TiSi2 [Cmcm], W on Ti's site by PBEsol + defect scattering theory (remark: not checked against measurements) → average residual resistivity per at.% over crystal directions, dilute limit 21.7 μΩ cm per at.%
Ta [Im$\bar{3}$m], substitutional Pb by LAK + defect scattering theory → specific residual resistivity (dilute limit) 8.31 μΩ cm per at.%